Calculated properties

α-cristobalite SiO2(101) slab bearing 4.9 single silanols (≡Si-OH) per square nanometer of surface, band of the torsion of CH3 bonded to C (mixed with the skeletal bend at N bonded to two C and Si; rock of CH3 bonded to C; one mode per cell) at the reacting site after the step O-SiMe3* + SiH2(NEt2)2 → O-SiH2(NEt2)* + SiMe3(NEt2) (earlier: SiMe3(NMe2) binds at O-H and loses NMe2 as HNMe2), 1.6 nm² cell / rev-vdW-DF2 (remark: not checked against measurements; the product may have lower forms; less sure, as it couples to atoms that were held) / infrared intensity I_⊥ (per cell, field perpendicular to the surface plane) 0.2 km/mol
hydroxylated α-Al2O3(0001), with 15.3 bridging OH per nm², band of the O-H stretch of hydrogen-bonded OH bonded to two Al (one mode per cell) at the reacting site after the step O-H* + O-Hf(OH)3* → (O)2Hf(OH)2* + H2O (earlier: HfCl4 binds at O-H and loses Cl as HCl, then H2O replaces the grafted group's Cl with OH, releasing HCl (three times)), 1.4 nm² cell / PBEsol (remark: not checked against measurements; the product may have lower forms; rough, from few k-points) / infrared band strength per cell, summed over the two in-plane axes 630 km/mol
amorphous HfO2 with 6.7 OH per nm², band of the torsion of OH bonded to Hf (one mode per cell) at the reacting site before the step O-H* + MoO2Cl2 → O-MoO2Cl* + HCl, 1.2 nm² cell / rev-vdW-DF2 (remark: not checked against measurements; one small patch, and a learned potential made the glass) / infrared intensity I_⊥ (per cell, field perpendicular to the surface plane) 30 km/mol
β-Si3N4(0001) with 6.0 NH2/nm² and 6.0 NH/nm², band of the C-C stretch of CH bonded to two C (mixed with the bend of CH bonded to two C; the highest in wavenumber of 3 such; 2 modes per cell) at the reacting site after the step N-H* + SiPh(OMe)3 → N-SiPh(OMe)2* + MeOH, 1.5 nm² cell / PBEsol (remark: not checked against measurements; the product may have lower forms) / infrared intensity I_⊥ (per cell, field perpendicular to the surface plane) 0.3 km/mol
bare Si(100), with buckled dimers (p(2×2)), band of the rock of CH3 bonded to N (the highest in wavenumber of 3 such; 3 modes per cell) at the reacting site after the step HfCp(NMe2)3 → Hf(C5H5)(NMe2)2* + NMe2*, 1.2 nm² cell / PBEsol (remark: not checked against measurements; the product may have lower forms; rough, from few k-points) / infrared band strength per cell, summed over the two in-plane axes 34 km/mol
bare Mo(110) surface, band of the antisymmetric deformation of CH3 bonded to C (one mode per cell) at the reacting site before the step Et* + H* → C2H6 (earlier: C2H6 dissociates at a bond to H), 1.1 nm² cell / PBEsol (remark: not checked against measurements) / infrared intensity I_⊥ (per cell, field perpendicular to the surface plane) 0.1 km/mol
iridium(111) carrying a quarter monolayer of oxygen in fcc hollows, (2×2), band of the bend of CH bonded to two C and Ru (mixed with the C-C stretch of CH bonded to two C and Ru; the 4th highest in wavenumber of 6 such; 6 modes per cell) at the reacting site after the step Ru(EtCp)2 → C14H17Ru* + H* (Ru(EtCp)2 dissociates at a C-H bond of an ethyl's CH3), 1.0 nm² cell / PBEsol (remark: not checked against measurements; the product may have lower forms) / infrared intensity I_⊥ (per cell, field perpendicular to the surface plane) 2.6 km/mol
amorphous InGaZnO4 with 6.9 OH per nm², band of the antisymmetric C-H stretch of CH3 bonded to Ga (4 modes per cell) at the reacting site before the step O-GaMe2* + H2O → O-GaMe(OH)* + CH4 (earlier: GaMe3 binds at O-H and loses Me as CH4), 1.2 nm² cell / PBEsol (remark: not checked against measurements; one small patch, and a learned potential made the glass; noisy force constants; rough, from few k-points) / infrared band strength per cell, summed over the two in-plane axes 25 km/mol